{"formula": "interstitial In near the interface of amorphous Al2O3 on amorphous InGaZn4O7", "case": "4.6 Å into the amorphous Al2O3 from interface 1, bonded to 5 O at charge +3, bonded to 1 Al + 3 O at charge +1", "xc": "HSE", "remark": "one site in one model; one charge is only metastable; includes a wider rearrangement of the stack; not converged with the cell's size; this method missed its lab check; includes rebonding", "vertical trap level E_T − E_V(a-InGaZn4O7) for charge +2 → +3 [eV]": 0.63, "reorganisation energy released in charge state +3 after vertical charge transition from +2 [eV]": 2.94, "ΔQ between the relaxed geometries of charge states +3 and +2 [amu^½ Å]": 21.0}
{"formula": "Zn_Hf near the a-HfO2/a-InGaZn4O7 interface", "case": "at a depth of 5.9 Å in amorphous HfO2 from interface 1, 6-fold coordinated by O", "xc": "HSE", "remark": "one site in one model; a metastable level; this method missed its lab check", "vertical trap level E_T − E_V(a-InGaZn4O7) for charge -1 → -2 [eV]": 2.93, "reorganisation energy released in charge state -2 after vertical charge transition from -1 [eV]": 1.60, "vertical trap level E_T − E_V(a-InGaZn4O7) for charge -2 → -1 [eV]": 0.30, "reorganisation energy released in charge state -1 after vertical charge transition from -2 [eV]": 1.04, "ΔQ between the relaxed geometries of charge states -1 and -2 [amu^½ Å]": 5.3}